* Er4Mg3Si2 in P2/m, (012) surface: r²SCAN work function 3.5 eV
* intermetallic Hf$_3$NiPt$_2$ in Cmcm, orthorhombic, (010)-oriented surface, no spin: r²SCAN work function 4.1 eV
* Pt9As8 in Fm-3m, (110) surface: r²SCAN+rVV10 work function 4.8 eV
* barium oxide Ba$_2$O in P4/nmm, tetragonal, (103)-oriented surface: r²SCAN+rVV10 work function 2.2 eV
* CuAl in Pmma, (111) surface: r²SCAN work function 4.5 eV
* intermetallic ZrIrGa$_2$ in Cmcm, orthorhombic, (112)-oriented surface: r²SCAN work function 4.2 eV
* intermetallic LaPd$_5$ in P6/mmm, hexagonal, (21-30)-oriented surface: r²SCAN work function 3.9 eV
* PtIn in C2/m, (110) surface: r²SCAN work function 4.3 eV
* intermetallic SrSn$_2$Bi in R-3m, rhombohedral, (0001)-oriented surface: r²SCAN work function 3.4 eV
* La$_2$Sb$_2$SnTe$_3$ in P4/nmm, tetragonal, (001)-oriented surface: PBEsol work function 4.3 eV
* scandium titanium germanide Sc$_3$Ti$_2$Ge$_3$ in P6$_3$/mcm, hexagonal, (0001)-oriented surface: PBEsol work function 3.3 eV
* magnesium platinum silicide Mg$_2$Pt$_4$Si in P4/mmm, tetragonal, (111)-oriented surface: r²SCAN work function 4.6 eV
* ruthenium oxide in Pnma, orthorhombic, (101)-oriented surface: r²SCAN+rVV10 work function 5.6 eV [measured: RuO2 (P42/mnm): work function 4.95 eV (uniformly oxidised above 600 C)]
* alpha-AsRh$_2$, (331)-oriented surface: r²SCAN work function 4.7 eV
* TaC in I4/mmm, (118) surface: r²SCAN work function 3.6 eV [measured: TaC (Fm-3m): work function 3.8 eV]
* mercury niobium sulfide HgNb$_7$S$_{16}$ in P2/c, monoclinic, (102)-oriented surface: r²SCAN+rVV10 work function 5.9 eV